Simulation summary

SrIr2As2 (001) surface (I4/mmm, No. 139), Sr-terminated, with As beneath | DFT (r2SCAN) | work function Φ: 3.00 eV
Fe2Al3 (103) surface (I4/mmm, No. 139), Fe-terminated, with Al beneath | DFT (r2SCAN) | work function Φ: 4.47 eV
Nb5Si3B (0001) surface (P63/mcm, No. 193), Nb3Si3-terminated, with Nb2B beneath | DFT (r2SCAN) | work function Φ: 4.20 eV
CaMgNi4 (111) surface (F-43m, No. 216), terminated by half a layer of Ni, with Ca beneath | DFT (r2SCAN) | work function Φ: 2.70 eV
Zr4NbTe4 (100) surface (I4/m, No. 87), Te-terminated, with Zr beneath | DFT (r2SCAN) | work function Φ: 3.49 eV
BaCrS2 (001) surface (P4/nmm, No. 129), S-terminated, with Ba beneath | DFT (r2SCAN) | work function Φ: 3.07 eV
La2Ni5B4 (C2/m), (001) surface, ending in Ni over La | DFT (r2SCAN) | work function Φ: 3.04 eV
Zr5CuSn3 (P63/mcm), (10-11) surface, ending in half a plane of Zr2Cu over Sn, Zr, ZrSn, Zr, Sn, Zr2Cu and Sn | DFT (r2SCAN) | work function Φ: 3.74 eV